Simulation summary

compound & system & method & result \\
\hline
gas-phase protolysis SiH3N(CH3)2 + CH3C(O)OH → SiH2(N(CH3)2)(OC(CH3)(O)) + H2 & - & ωB97M-V//ωB97X-D3(BJ) & κ_Eck at 100 °C for the highest-lying TS 1.4; κ_Eck at 200 °C for the highest-lying TS 1.2; κ_Eck at 300 °C for the highest-lying TS 1.2; κ_Eck at 400 °C for the highest-lying TS 1.1 \\
gas-phase silylation reaction NbBr₅ + SiHCl₃ → Nb(SiCl₃)Br₄ + HBr & - & ωB97M-V//ωB97X-D3(BJ) & κ_Eck at 100 °C for the highest-lying TS 1; κ_Eck at 200 °C for the highest-lying TS 1; κ_Eck at 300 °C for the highest-lying TS 1; κ_Eck at 400 °C for the highest-lying TS 1 \\
metathesis reaction RhCl₃ + GeH₄ → RhHCl₂ + GeH₃Cl in the gas phase & - & ωB97M-V//ωB97X-D3(BJ) & κ(Eckart, 100 °C) at the highest triplet-path TS 1; κ(Eckart, 200 °C) at the highest triplet-path TS 1; κ(Eckart, 300 °C) at the highest triplet-path TS 1; κ(Eckart, 400 °C) at the highest triplet-path TS 1 \\
gas-phase protolysis TaH3Cp2 + HCl → TaH3CpCl + CpH & - & ωB97M-V//ωB97X-D3(BJ) & κ_Eck at 100 °C for the highest-lying TS 1; κ_Eck at 200 °C for the highest-lying TS 1; κ_Eck at 300 °C for the highest-lying TS 1; κ_Eck at 400 °C for the highest-lying TS 1 \\
the gas-phase ligand exchange SnCl4 + SiH(CH3)3 → SnHCl3 + SiCl(CH3)3 & - & ωB97M-V//ωB97X-D3(BJ) & κ_Eck at 100 °C for the highest-lying TS 1; κ_Eck at 200 °C for the highest-lying TS 1; κ_Eck at 300 °C for the highest-lying TS 1; κ_Eck at 400 °C for the highest-lying TS 1 \\
NiCl₂ + PH₃ → Ni(PH₂)Cl + HCl (gas-phase protonolysis) & - & ωB97M-V//ωB97X-D3(BJ) & κ_Eck at 100 °C for the highest-lying TS 1; κ_Eck at 200 °C for the highest-lying TS 1; κ_Eck at 300 °C for the highest-lying TS 1; κ_Eck at 400 °C for the highest-lying TS 1 \\
metathesis reaction WBr₅ + SiH(CH₃)₃ → WHBr₄ + SiBr(CH₃)₃ in the gas phase & - & ωB97M-V//ωB97X-D3(BJ) & κ_Eck at 100 °C for the highest-lying TS 1; κ_Eck at 200 °C for the highest-lying TS 1; κ_Eck at 300 °C for the highest-lying TS 1; κ_Eck at 400 °C for the highest-lying TS 1 \\
gas-phase protolysis TiCpCl3 + HCOOH → Ti(HCOO)Cl3 + CpH & - & ωB97M-V//ωB97X-D3(BJ) & κ_Eck at 100 °C for the highest-lying TS 5.5; κ_Eck at 200 °C for the highest-lying TS 2.6; κ_Eck at 300 °C for the highest-lying TS 1.9; κ_Eck at 400 °C for the highest-lying TS 1.6 \\
the gas-phase protolysis WOCl4 + CH3CH(CH3)OH → WO(CH3CH(CH3)O)Cl3 + HCl & - & ωB97M-V//ωB97X-D3(BJ) & κ_Eck at 100 °C for the highest-lying TS 1; κ_Eck at 200 °C for the highest-lying TS 1; κ_Eck at 300 °C for the highest-lying TS 1; κ_Eck at 400 °C for the highest-lying TS 1 \\
metathesis reaction GeH(CH₂CH₃)₃ + Zn(C₂H₅)₂ → Ge(CH₂CH₃)₄ + ZnH(C₂H₅) in the gas phase & - & ωB97M-V//ωB97X-D3(BJ) & κ_Eck at 100 °C for the highest-lying TS 1; κ_Eck at 200 °C for the highest-lying TS 1; κ_Eck at 300 °C for the highest-lying TS 1; κ_Eck at 400 °C for the highest-lying TS 1 \\
PtF₆ + HI → PtF₅I + HF (gas-phase protonolysis) & - & ωB97M-V//ωB97X-D3(BJ) & κ_Eck at 100 °C for the highest-lying TS 1; κ_Eck at 200 °C for the highest-lying TS 1; κ_Eck at 300 °C for the highest-lying TS 1; κ_Eck at 400 °C for the highest-lying TS 1 \\
the gas-phase abstraction Ru(EtCp)2 + F → Ru(cyclo[C(CHCH3)CHCHCHCH])(EtCp) + HF & - & ωB97M-V//ωB97X-D3(BJ) & κ_Eck at 100 °C for the highest-lying TS 1; κ_Eck at 200 °C for the highest-lying TS 1; κ_Eck at 300 °C for the highest-lying TS 1; κ_Eck at 400 °C for the highest-lying TS 1 \\
gas-phase ligand exchange SiH(CH3)3 + Si(CH3)3(N(CH3)2) → SiH(CH3)2(N(CH3)2) + Si(CH3)4 & - & ωB97M-V//ωB97X-D3(BJ) & κ_Eck at 100 °C for the highest-lying TS 1; κ_Eck at 200 °C for the highest-lying TS 1; κ_Eck at 300 °C for the highest-lying TS 1; κ_Eck at 400 °C for the highest-lying TS 1 \\
gas-phase protolysis MoO2(acac)2 + CH3OH → MoO2(CH3O)(acac) + Hacac & Hacac: acetylacetone (enol), acac: acetylacetonate & ωB97M-V//ωB97X-D3(BJ) & κ_Eck at 100 °C for the highest-lying TS 1; κ_Eck at 200 °C for the highest-lying TS 1; κ_Eck at 300 °C for the highest-lying TS 1; κ_Eck at 400 °C for the highest-lying TS 1 \\
the gas-phase protolysis MoCl2F4 + HCl → MoCl3F3 + HF & - & ωB97M-V//ωB97X-D3(BJ) & κ_Eck at 100 °C for the highest-lying TS 1.2; κ_Eck at 200 °C for the highest-lying TS 1.1; κ_Eck at 300 °C for the highest-lying TS 1.1; κ_Eck at 400 °C for the highest-lying TS 1.1 \\
metathesis reaction SiHCl(CH₃)₂ + SiH₄ → SiH₂ClCH₃ + SiH₃CH₃ in the gas phase & - & ωB97M-V//ωB97X-D3(BJ) & κ_Eck at 100 °C for the highest-lying TS 1.1; κ_Eck at 200 °C for the highest-lying TS 1; κ_Eck at 300 °C for the highest-lying TS 1; κ_Eck at 400 °C for the highest-lying TS 1 \\
the gas-phase ligand exchange VCl4 + Al(C2H5)3 → V(C2H5)Cl3 + Al(C2H5)2Cl & - & ωB97M-V//ωB97X-D3(BJ) & κ_Eck at 100 °C for the highest-lying TS 1; κ_Eck at 200 °C for the highest-lying TS 1; κ_Eck at 300 °C for the highest-lying TS 1; κ_Eck at 400 °C for the highest-lying TS 1 \\
gas-phase allyl/chloride exchange between (C5H5)Ni(C3H5) and SiCl₄, forming (C5H5)NiCl and SiCl₃CH₂CHCH₂ & - & ωB97M-V//ωB97X-D3(BJ) & κ(Eckart, 100 °C) at the highest triplet-path TS 1; κ(Eckart, 200 °C) at the highest triplet-path TS 1; κ(Eckart, 300 °C) at the highest triplet-path TS 1; κ(Eckart, 400 °C) at the highest triplet-path TS 1 \\
Ta(OH)I₄ + H₂O → Ta(OH)₂I₃ + HI (gas-phase protonolysis) & - & ωB97M-V//ωB97X-D3(BJ) & κ_Eck at 100 °C for the highest-lying TS 1.3; κ_Eck at 200 °C for the highest-lying TS 1.2; κ_Eck at 300 °C for the highest-lying TS 1.1; κ_Eck at 400 °C for the highest-lying TS 1.1 \\
the gas-phase ligand exchange Mo(CH3)2F4 + Al(CH3)3 → Mo(CH3)3F3 + Al(CH3)2F & - & ωB97M-V//ωB97X-D3(BJ) & κ_Eck at 100 °C for the highest-lying TS 1; κ_Eck at 200 °C for the highest-lying TS 1; κ_Eck at 300 °C for the highest-lying TS 1; κ_Eck at 400 °C for the highest-lying TS 1 \\
gas-phase oxidative addition IrCp + CH3OH → IrH(CH3O)Cp & - & ωB97M-V//ωB97X-D3(BJ) & singlet-path transmission coefficient κ (Eckart tunneling, highest TS, 100 °C) 1; singlet-path transmission coefficient κ (Eckart tunneling, highest TS, 200 °C) 1; singlet-path transmission coefficient κ (Eckart tunneling, highest TS, 300 °C) 1; singlet-path transmission coefficient κ (Eckart tunneling, highest TS, 400 °C) 1 \\
gas-phase abstraction reaction of VOCl₃ with CH₃ to give VOCl₂ and CH₃Cl & - & ωB97M-V//ωB97X-D3(BJ) & κ_Eck at 100 °C for the highest-lying TS 1.2; κ_Eck at 200 °C for the highest-lying TS 1.1; κ_Eck at 300 °C for the highest-lying TS 1.1; κ_Eck at 400 °C for the highest-lying TS 1.1 \\
Sn(CH₃O)Cl₃ + CH₃OH → Sn(CH₃O)₂Cl₂ + HCl (gas-phase protonolysis) & - & ωB97M-V//ωB97X-D3(BJ) & κ_Eck at 100 °C for the highest-lying TS 1; κ_Eck at 200 °C for the highest-lying TS 1; κ_Eck at 300 °C for the highest-lying TS 1; κ_Eck at 400 °C for the highest-lying TS 1 \\
TiFI₃ + HF → TiF₂I₂ + HI (gas-phase protonolysis) & - & ωB97M-V//ωB97X-D3(BJ) & κ_Eck at 100 °C for the highest-lying TS 1.5; κ_Eck at 200 °C for the highest-lying TS 1.3; κ_Eck at 300 °C for the highest-lying TS 1.2; κ_Eck at 400 °C for the highest-lying TS 1.1 \\